Computed values

Formula	Symmetry	System	Functional	Result	experiment
SrZn2N2	P-3m1, No. 164	-	strained cells' stresses (r²SCAN)	longitudinal modulus, as AMSET was given it 233 GPa	-
WNi9Ga2	P4/mmm	-	r²SCAN	density 10.49 g/cm³; energy above competing phases -4 meV/atom; cohesive energy 4.85 eV/atom; states at Fermi level 0.26 per eV per atom	-
Ag2CdGeTe4	I-4, No. 82	-	r²SCAN+rVV10	density 5.97 g/cm³; energy above competing phases 6 meV/atom; cohesive energy 2.89 eV/atom	-
ferroelectric LiNbO3	R3c	-	r²SCANh	calculated least direct gap 4.96 eV; calculated band gap with spin-orbit coupling 4.85 eV; density 4.68 g/cm³; energy above competing phases -28 meV/atom	smallest direct gap 4.0 eV (single crystal, 298 K, direct transition), optical gap 3.72 eV (single crystal, nominally pure, congruent composition (Li-deficient), optical transmission edge), density 4.7 g/cm³ (single crystal, Li-deficient)
Sr(IO3)2·H2O	P21/c	gap: HSE06, wavelength: 589, thickness: 500	r²SCAN with independent particles and HSE06's gap, at 589 nm	refractive index at 589 nm, if that lies below the direct gap 1.843; birefringence at 589 nm, if that lies below the direct gap 0.080	-
Li3SbO4	P2/c, No. 13	-	r²SCANh	calculated least direct gap 5.19 eV; calculated band gap with spin-orbit coupling 5.12 eV; density 4.60 g/cm³; energy above competing phases -41 meV/atom	-
TbTiO3F	C2/m	-	r²SCAN	shear modulus 43 GPa; Young's modulus 111 GPa	-
Fe5Co3	Im-3m, No. 229	-	r²SCAN	shear modulus 121 GPa; Young's modulus 304 GPa	-
chalcopyrite MgSnP2	-	-	r²SCAN	lattice thermal conductivity along a at 300 K by the Boltzmann equation in r2SCAN 18.48 W/(m K); lattice thermal conductivity along b at 300 K by the Boltzmann equation in r2SCAN 18.48 W/(m K); lattice thermal conductivity along c at 300 K by the Boltzmann equation in r2SCAN 21.49 W/(m K); free path beyond which half of the heat is carried at 300 K by the Boltzmann equation in r2SCAN 256.9 nm; mean lattice thermal conductivity with one isotope of each element at 300 K by the Boltzmann equation in r2SCAN 20.65 W/(m K); share of the heat-carrying phonons' scattering that is by four-phonon collisions at 300 K by the Boltzmann equation in r2SCAN 7.6 %	-
PbCu3Mg3Cd2V6O24	P1	-	r²SCAN+U	density 4.56 g/cm³; energy above competing phases 3 meV/atom	-
ordered Mg0.2Zn0.8O	Cmc21, No. 36	-	r²SCAN	volume 11.8 Å³/atom	-
Ag6Zn7	R-3m, No. 166	-	r²SCAN	phonon-limited resistivity at 300 K along the best direction in r2SCAN, with any correction for spin-orbit coupling 12.30 μΩ cm	-
Ni5ZnAl2	Pbam, No. 55	(010) facet, no spin	r²SCAN+rVV10	work function 4.47 eV	-
Al2SiS	I-42d, No. 122	-	r²SCAN	lattice thermal conductivity along a at 300 K by the Boltzmann equation in r2SCAN 24.17 W/(m K); lattice thermal conductivity along b at 300 K by the Boltzmann equation in r2SCAN 24.17 W/(m K); lattice thermal conductivity along c at 300 K by the Boltzmann equation in r2SCAN 23.66 W/(m K); free path beyond which half of the heat is carried at 300 K by the Boltzmann equation in r2SCAN 109.8 nm; mean lattice thermal conductivity with one isotope of each element at 300 K by the Boltzmann equation in r2SCAN 24.16 W/(m K); share of the heat-carrying phonons' scattering that is by four-phonon collisions at 300 K by the Boltzmann equation in r2SCAN 7.7 %	-
Ti4ON	I41md, No. 109	-	r²SCAN+DMFT at 600 K with no U on the anions	weight of the conductivity under 0.5 eV by DMFT, as a share of the bands' 92 %; daylight transmittance of a metal's 10 nm film by DMFT 25 %; solar absorptance of a flat surface by DMFT 45.3 %; absorption coefficient at 5000 nm by DMFT 33.9 per μm; reflectance at 5000 nm by DMFT 89 %; paramagnet's gap in DMFT's optics 0.0 eV	-
Hf4N3	C2/m, No. 12	-	r²SCAN	logarithmic mean energy of the phonons that couple in r2SCAN 22.5 meV; London penetration depth without defects in r2SCAN 58 nm; coherence length without defects in r2SCAN 375 nm; spread of the superconducting gap over the Fermi surface in r2SCAN 45 %; product of λ and the phonons' mean square energy in r2SCAN 609 meV²	-
Pa3Al	I4/mmm, No. 139	-	linear response in r²SCAN	electron-phonon coupling λ in r2SCAN 0.41	-
Hf2InC MAX phase	-	-	r²SCAN	magnetic moment 0.00 μB/atom	-
PrSbTe	P4/nmm, No. 129	-	GGA-PBEsol	density 7.38 g/cm³; energy above competing phases -109 meV/atom; states at Fermi level 0.23 per eV per atom	-
ordered Mg0.6Hg0.4Se	I-4m2, No. 119	-	a photodiode's simulation (drift-diffusion, with HSE06's gap and carriers and r²SCAN+rVV10's spectrum)	bandwidth-efficiency product 0.00 GHz; quantum efficiency at 940 nm 0.00 %	-
YZr2N2	Immm, No. 71	-	r²SCAN	phonon-limited resistivity at 300 K along the best direction 28.34 μΩ cm	-
CsCr(SO4)2	C2/m, No. 12	-	r²SCAN+U, with HSE06's ε∞	static dielectric constant 5.9	-
AgCd5	Cm, No. 8	-	linear response in r²SCAN	electron-phonon coupling λ 0.28	-
BaSi4O9	P321, No. 150	-	HSE	calculated least direct gap 6.47 eV; calculated band gap with spin-orbit coupling 6.48 eV; density 3.97 g/cm³; energy above competing phases 49 meV/atom	-